Computed values

monoclinic HfZr2In3C6 in Pm, no. 6
functional: GGA-PBEsol
formation energy: 0.39 eV/atom

tetragonal Al2AsPO8 in I-4, no. 82
functional: DFT-LDA
remark: doubtful: it includes the strain energy of another functional's geometry
formation energy: -2.56 eV/atom

monoclinic Sn3Ag4In5 in Cm, no. 8
functional: GGA-PBE
remark: doubtful: it includes the strain energy of another functional's geometry
formation energy: -0.01 eV/atom

trigonal TaMo3N4 in P-3m1, no. 164
functional: GGA-PBEsol
formation energy: -0.72 eV/atom

K2Zn6O7 in P42/mnm
functional: WC
remark: doubtful: it includes the strain energy of another functional's geometry
formation energy: -1.43 eV/atom

trigonal Mg3Cd3SeTe5 in P3m1, no. 156
functional: GGA-PBE
formation energy: -0.70 eV/atom

orthorhombic ordered CoNiAs1.5P0.5 in Pmm2, no. 25
functional: LAK
remark: doubtful: it includes the strain energy of another functional's geometry
formation energy: -0.09 eV/atom

monoclinic Sn3Ge6Se2S4Te3 in Cm, no. 8
functional: GGA-PBE
formation energy: -0.21 eV/atom

orthorhombic ordered Cd0.2Hg0.4Zn0.4Te in Imm2, no. 44
functional: GGA-PBEsol
formation energy: -0.28 eV/atom

trigonal Cd3SSeTe in P3m1, no. 156
functional: GGA-PBE
remark: doubtful: it includes the strain energy of another functional's geometry
formation energy: -0.52 eV/atom

rhombohedral ScSbSe2Te in R3m, no. 160, two-dimensional crystal, layer count 1
functional: DFT-LDA
remark: doubtful: it includes the strain energy of another functional's geometry
formation energy: -0.84 eV/atom

orthorhombic ordered W0.5Mo0.5Te2 in Pmn21, no. 31
functional: PBE+D3(BJ)
formation energy: -0.17 eV/atom